Simulation summary

Within ωB97M-V//ωB97X-D3(BJ), the gas-phase ion-pair formation e⁻ + Ir(EtCp)(cod) → Ir(cod)⁺ + EtCp⁻ + e⁻ (cod: 1,5-cyclooctadiene) (remark: not checked against measurements) is found to have a thermodynamic threshold (T = 0 K) of 9.30 eV.

electron-attachment-induced NH₂ loss from gas-phase MoCl(NH₂) giving MoCl⁻ was studied in r2SCAN-D4//ωB97X-D3(BJ) (remark: not checked against measurements; a ground state's spin is unsure), where its thermodynamic threshold (T = 0 K) equals 2.11 eV.

the gas-phase ion-pair formation e⁻ + SnMeBr3 → SnMeBr2⁺ + Br⁻ + e⁻ was studied in CCSD(T)//ωB97X-D3(BJ) (remark: not checked against measurements), where its thermodynamic threshold (T = 0 K) equals 7.52 eV.

Within PBE0-D3(BJ)//ωB97X-D3(BJ), the gas-phase dissociative ionization e⁻ + SiMe2(CF3) → SiMe2⁺ + CF3 + 2 e⁻ (remark: not checked against measurements) is found to have a thermodynamic threshold (T = 0 K) of 10.31 eV.

Within CCSD(T)//ωB97X-D3(BJ), the gas-phase dissociative ionization e⁻ + SnMe3(SiH3) → SnMe3 + SiH3⁺ + 2 e⁻ (remark: not checked against measurements) is found to have a thermodynamic threshold (T = 0 K) of 10.98 eV.

Within PBE0-D3(BJ)//ωB97X-D3(BJ), dissociative electron attachment to gas-phase CFI yielding CI⁻ + F (remark: not checked against measurements) is found to have a thermodynamic threshold (T = 0 K) of 3.09 eV.

the gas-phase dissociative ionization e⁻ + nPrCHO → CH3CH2CH2CO + H⁺ + 2 e⁻ (parent molecule: butanal) was studied in CCSD(T)//ωB97X-D3(BJ), where its thermodynamic threshold (T = 0 K) equals 17.37 eV.

the gas-phase dissociative electron attachment e⁻ + GeMe3(OMe) → GeMe2(OMe) + CH3⁻ was studied in PBE0-D3(BJ)//ωB97X-D3(BJ) (remark: not checked against measurements), where its thermodynamic threshold (T = 0 K) equals 3.38 eV.

Within ωB97M-V//ωB97X-D3(BJ), the gas-phase dissociative ionization e⁻ + GeH2(NHMe2) → GeH2 + HNMe2⁺ + 2 e⁻ (remark: not checked against measurements) is found to have a thermodynamic threshold (T = 0 K) of 9.35 eV.

Within CCSD(T)//ωB97X-D3(BJ), the gas-phase dissociative electron attachment e⁻ + GaH(OtBu) → GaH⁻ + OtBu (remark: not checked against measurements) is found to have a thermodynamic threshold (T = 0 K) of 2.37 eV.

the gas-phase dissociative ionization e⁻ + InMePh → InPh + CH3⁺ + 2 e⁻ was studied in PBE0-D3(BJ)//ωB97X-D3(BJ) (remark: not checked against measurements), where its thermodynamic threshold (T = 0 K) equals 11.06 eV.

Within PBE0-D3(BJ)//ωB97X-D3(BJ), the gas-phase dissociative ionization e⁻ + RhCp(C2H4)(CO) → Rh(C2H4)(CO) + Cp⁺ + 2 e⁻ (remark: not checked against measurements) is found to have a thermodynamic threshold (T = 0 K) of 11.75 eV.

the gas-phase dissociative ionization e⁻ + BMeI2 → BMeI + I⁺ + 2 e⁻ was studied in r2SCAN-D4//ωB97X-D3(BJ) (remark: not checked against measurements), where its thermodynamic threshold (T = 0 K) equals 13.76 eV.

Within PBE0-D3(BJ)//ωB97X-D3(BJ), gas-phase negative ion formation via e⁻ + RhOF → RhF + O⁻ (remark: not checked against measurements) is found to have a thermodynamic threshold (T = 0 K) of 2.75 eV.

the gas-phase dissociative electron attachment e⁻ + c-C4H6F2 → C4H5F2⁻ (SMILES FC1(F)[CH]CC1) + H (parent molecule: 1,1-difluorocyclobutane) was studied in ωB97M-V//ωB97X-D3(BJ) (remark: not checked against measurements), where its thermodynamic threshold (T = 0 K) equals 3.21 eV.

Within B2GP-PLYP-D3(BJ)//ωB97X-D3(BJ), the gas-phase dissociative electron attachment e⁻ + MoCp2(OH) → MoCp2 + OH⁻ (remark: not checked against measurements) is found to have a thermodynamic threshold (T = 0 K) of 1.49 eV.

Within PBE0-D3(BJ)//ωB97X-D3(BJ), the electron-impact fragmentation of C₂F₅I gas into the cation CF₂ICF₂⁺ and the atomic anion F⁻ (parent molecule: pentafluoroiodoethane) (remark: not checked against measurements) is found to have a thermodynamic threshold (T = 0 K) of 10.28 eV.

Within r2SCAN-D4//ωB97X-D3(BJ), the gas-phase dissociative ionization e⁻ + Ti(iPr)(OMe)3 → Ti(OMe)3⁺ + iPr + 2 e⁻ (remark: not checked against measurements) is found to have a thermodynamic threshold (T = 0 K) of 8.50 eV.

the gas-phase ion-pair formation e⁻ + Fe(allyl)2 → Fe(allyl)⁺ + allyl⁻ + e⁻ was studied in r2SCAN-D4//ωB97X-D3(BJ) (remark: not checked against measurements; a ground state's spin is unsure), where its thermodynamic threshold (T = 0 K) equals 9.63 eV.

Within CCSD(T)//ωB97X-D3(BJ), dissociative ionization of gaseous MoSF₄ into MoF₄ + S⁺ + 2 e⁻ by electron impact (remark: not checked against measurements; some of this molecule's thresholds have a large triples correction) is found to have a thermodynamic threshold (T = 0 K) of 14.12 eV.

the gas-phase dissociative ionization e⁻ + GeH(OMe)3 → GeH(OMe)2 + OCH3⁺ (rearranged) + 2 e⁻ was studied in ωB97M-V//ωB97X-D3(BJ) (remark: not checked against measurements), where its thermodynamic threshold (T = 0 K) equals 11.00 eV.

Within PBE0-D3(BJ)//ωB97X-D3(BJ), dissociative ionization of gaseous NbO(OH)₂ by electron impact to give NbO(OH) + OH⁺ + 2 e⁻ (remark: not checked against measurements) is found to have a thermodynamic threshold (T = 0 K) of 18.15 eV.

Within ωB97M-V//ωB97X-D3(BJ), the gas-phase ion-pair formation e⁻ + SeH(CF3) → SeH⁻ + CF3⁺ + e⁻ (remark: not checked against measurements) is found to have a thermodynamic threshold (T = 0 K) of 9.58 eV.

Within B2GP-PLYP-D3(BJ)//ωB97X-D3(BJ), the gas-phase dissociative electron attachment e⁻ + MeSH → CH2SH⁻ + H (parent molecule: methanethiol) (remark: not checked against measurements) is found to have a thermodynamic threshold (T = 0 K) of 3.46 eV.

the gas-phase ion-pair formation e⁻ + HfEtCl → HfEt⁺ (rearranged) + Cl⁻ + e⁻ was studied in B2GP-PLYP-D3(BJ)//ωB97X-D3(BJ) (remark: not checked against measurements; the spin-orbit correction may lower a closed shell slightly too much), where its thermodynamic threshold (T = 0 K) equals 8.06 eV.

the gas-phase dissociative electron attachment e⁻ + Nb(NtBu)H2 → NbH2 + NtBu⁻ was studied in ωB97M-V//ωB97X-D3(BJ) (remark: not checked against measurements; unsure, as CCSD(T) disagrees), where its thermodynamic threshold (T = 0 K) equals 5.25 eV.

the gas-phase dissociative ionization e⁻ + GaMe(dmae) → GaMe + dmae⁺ (rearranged) + 2 e⁻ (dmae: 2-dimethylaminoethoxo) was studied in ωB97M-V//ωB97X-D3(BJ) (remark: not checked against measurements), where its thermodynamic threshold (T = 0 K) equals 7.60 eV.

the gas-phase ion-pair formation e⁻ + Si2H5(NiPr2) → SiH3SiH2N(CH(CH3)2)CHCH3⁺ + CH3⁻ + e⁻ (parent molecule: (diisopropylamino)disilane) was studied in PBE0-D3(BJ)//ωB97X-D3(BJ) (remark: not checked against measurements), where its thermodynamic threshold (T = 0 K) equals 8.47 eV.

Within ωB97M-V//ωB97X-D3(BJ), dissociative ionization of gaseous SiFClI₂ into SiFI₂ + Cl⁺ + 2 e⁻ by electron impact (remark: not checked against measurements) is found to have a thermodynamic threshold (T = 0 K) of 17.59 eV.

Within B2GP-PLYP-D3(BJ)//ωB97X-D3(BJ), the gas-phase dissociative ionization e⁻ + SiCl3(NEtMe) → SiCl2(NEtMe)⁺ + Cl + 2 e⁻ (remark: not checked against measurements) is found to have a thermodynamic threshold (T = 0 K) of 11.19 eV.

Within B2GP-PLYP-D3(BJ)//ωB97X-D3(BJ), the gas-phase ion-pair formation e⁻ + SiMe2(NEtMe) → SiMe2⁻ + NEtMe⁺ (rearranged) + e⁻ (remark: not checked against measurements) is found to have a thermodynamic threshold (T = 0 K) of 7.70 eV.

the gas-phase ion-pair formation e⁻ + BH2Ph → BH2⁺ + Ph⁻ + e⁻ was studied in B2GP-PLYP-D3(BJ)//ωB97X-D3(BJ) (remark: not checked against measurements), where its thermodynamic threshold (T = 0 K) equals 12.27 eV.